At the r2SCAN+rVV10 with HSE06 band edges level, the point defect V_As in Li2Ba2SbAs [P-6m2] shows a zero phonon line (electron capture at charge +2) of 0.89 eV, a relaxation energy (electron capture at charge +2) of 0.31 eV, a mean phonon energy (electron capture at charge +2) of 23 meV, a lower bound on the Huang Rhys factor (electron capture at charge +2) of 13.3, a classical barrier to nonradiative capture (electron capture at charge +2) of 0.28 eV and an emission peak if radiative (electron capture at charge +2) of 0.59 eV.

At the r2SCAN with HSE06 band edges level, the point defect Cl_S in hexaindium heptasulfide [P21/m] (Wyckoff 2e, x = 0.83, y = 0.25, z = 0.97) shows a transition level above valence band (+1/0) of 0.80 eV and a transition level below conduction band (+1/0) of 0.01 eV.

At the r²SCAN level, the (10-10) surface of Zr6CuBi2 [P-62m] (ending in Zr over Bi) shows a tensile surface stress averaged over directions of 0.4 N/m.

According to r²SCAN, Pd3(AsO4)2(001) surface [P-1] (outermost layer O, subsurface PdO) has a surface energy of 0.67 J/m².

According to r²SCAN, a substitutionally disordered alloy of RuSi0.733Sc0.267 [Pm-3m] has a formation energy of -0.74 eV per atom.

At the r²SCAN level, the (11-23) surface of Ti3O [P312] (ending in 3 Ti over 2 O) shows a tensile surface stress averaged over directions of 2.1 N/m.

According to r2SCAN with HSE06 band edges, the point defect C_N in Sr5Ti2N6 [C2/c] (on the 8f position with (x, y, z) = (0.21, 0.1, 0.43)) has a zero phonon line (electron capture at charge 0) of 1.33 eV, a relaxation energy (electron capture at charge 0) of 0.54 eV, a mean phonon energy (electron capture at charge 0) of 59 meV, a lower bound on the Huang Rhys factor (electron capture at charge 0) of 9.0, a classical barrier to nonradiative capture (electron capture at charge 0) of 0.29 eV and an emission peak if radiative (electron capture at charge 0) of 0.79 eV.

According to r2SCAN with HSE06 band edges, the point defect Be_B in K2Zr(BO3)2 [R-3m] (remark: further charges may be stable) has a unpaired electrons (charge 0) of 1 and a unpaired electrons (charge -1) of 0.00.

According to r²SCAN, the point defect V_Te^{×} in Sc6IrTe2 [P-62m] (tellurium-rich environment) has a unrelaxed formation energy of 4.35 eV.

According to r2SCAN+rVV10 with HSE06 band edges, interstitial Sb in GeSb2Te4 [R3m] (in the growth that favours it most) (remark: further charges may be stable) has a formation energy with Fermi level at valence band top (charge +3) of 1.03 eV, a formation energy with Fermi level at valence band top (charge +2) of 1.28 eV, a formation energy with Fermi level at valence band top (charge +1) of 1.54 eV and a formation energy with Fermi level at valence band top (charge 0) of 1.94 eV.

At the r2SCAN with HSE06 band edges level, the point defect Li_Mg in wolframite-type magnesium molybdate shows a unpaired electrons (charge +1) of 0.00, a unpaired electrons (charge 0) of 1 and a unpaired electrons (charge -1) of 0.00.

According to DD-RSH-CAM, the point defect H_i in orthorhombic scandium tungstate has a transition level above valence band (+1/0) of 5.80 eV, a transition level below conduction band (+1/0) of 2.46 eV, a transition level above valence band (0/-1) of 6.63 eV and a transition level below conduction band (0/-1) of 1.62 eV.

According to r²SCAN, orthorhombic BaZn2As2(001) surface (outermost layer As, subsurface Zn) has a surface energy of 0.71 J/m².

According to r²SCAN, URh2Ge2(101) surface [I4/mmm] (outermost layer U, subsurface Rh) has a work function of 2.53 eV.

According to HSE06, CdC12N2H10Br2(1-11) surface [P-1] (outermost layer 2 H, subsurface CdC12N2H6Br2, from the bulk band edges) has an ionization energy of 6.81 eV.

At the HSE06 level, Cd on Se's site in CdBeSe2 [Pna21] (site 4a at 0.05 0.6 0.66) shows a transition level above valence band (+2/+1) of 1.69 eV, a transition level below conduction band (+2/+1) of 1.13 eV, a transition level above valence band (+1/0) of 1.97 eV, a transition level below conduction band (+1/0) of 0.84 eV, a transition level above valence band (0/-1) of 2.58 eV and a transition level below conduction band (0/-1) of 0.24 eV.

At the r2SCAN+rVV10 with HSE06 band edges level, the point defect Te_Zn in Zn2TeSe [P-4m2] shows a zero phonon line (electron capture at charge +1) of 1.42 eV, a relaxation energy (electron capture at charge +1) of 0.53 eV, a mean phonon energy (electron capture at charge +1) of 15 meV, a classical barrier to nonradiative capture (electron capture at charge +1) of 0.38 eV, an emission peak if radiative (electron capture at charge +1) of 0.89 eV and an emission width at 300 K (electron capture at charge +1) of 0.39 eV.

At the HSE06 level, O on C's site next to Ti on Si's site in 4H-SiC [P63mc] shows a binding energy (positive if they attract) (O_C(+2) + Ti_Si(0) → O_C–Ti_Si(+2)) of 0.89 eV, a binding energy (positive if they attract) (O_C(+1) + Ti_Si(0) → O_C–Ti_Si(+1)) of 1.44 eV, a binding energy (positive if they attract) (O_C(0) + Ti_Si(0) → O_C–Ti_Si(0)) of 1.49 eV and a binding energy (positive if they attract) (O_C(0) + Ti_Si(-1) → O_C–Ti_Si(-1)) of 1.89 eV.

According to r²SCAN, BiCuO2(111) surface [C2/m] (outermost layer O, subsurface O and Bi2Cu2, from the bulk band edges) has an electron affinity of 3.56 eV.

According to r²SCAN, Sc2RhCuGa4(102) surface [Amm2] (outermost layer half a plane of Sc, subsurface Sc and 2 Ga and, on the other side, outermost layer half a plane of Sc, subsurface Ga) has a mean surface energy of 1.58 J/m² and a mean tensile surface stress averaged over directions of 1.0 N/m.

At the r2SCAN+rVV10 level, the (103) surface of Ge4SeS3 [Pm] (ending in Ge over 2 S and, on the other side, ending in GeSeS over Ge) shows a mean surface energy of 0.26 J/m² and a mean tensile surface stress averaged over directions of 0.3 N/m.

At the r²SCAN level, a substitutionally disordered alloy of Cu2CdSn0.083Ge0.917Se4 [I-42m] shows a formation energy of -0.42 eV per atom.

According to DD-RSH-CAM, the point defect Nb_Ti in barium titanium oxide [Amm2] (remark: further charges may be stable; By its imaginary polar vibration the perfect crystal would distort at 0 K, and these numbers are for the undistorted form) has a transition level above valence band (+1/0) of 3.50 eV and a transition level below conduction band (+1/0) of 1.43 eV.

According to r2SCAN+rVV10 with HSE06 band edges, Hg vacancy in Na4HgP2 [R-3m] has a zero phonon line (electron capture at charge +1) of 0.87 eV, a relaxation energy (electron capture at charge +1) of 0.36 eV, a mean phonon energy (electron capture at charge +1) of 29 meV, a lower bound on the Huang Rhys factor (electron capture at charge +1) of 12.4, a classical barrier to nonradiative capture (electron capture at charge +1) of 0.17 eV and an emission peak if radiative (electron capture at charge +1) of 0.50 eV.

At the HSE06 level, NiV2O6·4H2O(100) surface [C2/c] (outermost layer O, subsurface VH, from the bulk band edges) shows an ionization energy of 7.98 eV.

At the r²SCAN level, cubic double perovskite Ba2CaOsO6(110) surface (outermost layer 2 O, subsurface Ba2CaOsO2) shows a tensile surface stress averaged over directions of 0.1 N/m.

According to r²SCAN, CaLa2O4(101) surface [Pnma] (outermost layer LaO, subsurface Ca) has a surface energy of 1.05 J/m².

At the r2SCAN with HSE06 band edges level, Mg on Na's site in Na2Te2O5 [C2/c] (site 8f at 0.05 0.02 0.41) shows a unpaired electrons (charge +1) of 0.00, a unpaired electrons (charge 0) of 1 and a unpaired electrons (charge -1) of 0.00.

At the r²SCAN level, Y6In2O(100) surface [Fm-3m] (outermost layer Y2In2, subsurface Y4O) shows a work function of 2.96 eV.

At the r²SCAN level, BaRhIn2(001) surface [Cmcm] (outermost layer In, subsurface BaRh) shows a surface energy of 0.86 J/m².

According to r²SCAN, In as a dilute alloying solute in CsCl-type nickel monoaluminide (remark: it replaces Al) has a heat of solution at saturation of 0.71 eV and a change of volume of 7.3 Å³ per solute atom.

At the HSE06 level, chalcopyrite silver aluminum diselenide(101) surface [I-42d] (outermost layer Se, subsurface Al, from the bulk band edges) shows an electron affinity of 4.15 eV.